Computed values

SrSbO<sub>2</sub>Cl in Cmcm
functional: r2SCAN
computed band-gap energy: 3.56 eV

CdK<sub>2</sub>Cs<sub>2</sub>AsP in R3m
functional: mBEEF
formation energy: -0.49 eV atom⁻¹

Sn<sub>5</sub>Ge<sub>4</sub>Si<sub>3</sub> in P3m1, substitutional lead on the silicon site (next to 3 Ge and 1 Sn), sublattice concentration 1/9
functional: HSE06
computed gap between the highest occupied and lowest unoccupied levels: 0.000 eV

TiCaF<sub>6</sub>(0 0 1) slab in Fm-3m, 8.2 Å thick layer
functional: HISS
computed direct band gap: 8.168 eV

Ga<sub>5</sub>InPAs<sub>5</sub> in P2, substitutional cadmium on the gallium site (site 2 of 3), sublattice concentration 1/10
functional: r2SCAN+rVV10
remark: doubtful: it includes the strain energy of another functional's geometry
energy of substitution: 1.17 eV

GaCuSTe(0 1 0) slab in Cc, 4.0 Å thick layer
functional: HSE06
E<sub>surf</sub>: 0.27 J/m2

LaSbO<sub>4</sub> in C2/c
functional: rSCAN
computed band-gap energy: 3.08 eV

Cu<sub>4</sub>PdPt<sub>5</sub>(1 0 1) slab in P4/mmm, 10.8 Å thick layer
functional: HISS
remark: doubtful
density of electronic states g(E) within roughly 0.2 eV on either side of the Fermi level: 0.489 states/eV per atom

PtSn<sub>2</sub>S<sub>6</sub> in C2/m, sheet, number of layers: 2
functional: optB86b-vdW
EA: 4.98 eV

GeSb<sub>4</sub>Se<sub>7</sub> in P-3m1, substitutional bromine on the selenium site (site 3 of 4), sublattice concentration 1/28
functional: rVV10
energy of substitution: -0.11 eV

SnRh<sub>3</sub>(10-10) slab in P6<sub>3</sub>/mmc, 4.8 Å thick layer
functional: r2SCAN
average distance from each atom to its closest neighbor: 2.626 Å
separation of the film's two opposite outermost atomic planes: 3.197 Å
closest atom–atom distance: 2.588 Å

CuZn2Al in Pmmn, (100) surface, 6.4 Å film
functional: HISS
density of electronic states g(E) within roughly 0.2 eV on either side of the Fermi level: 0.247 states/eV per atom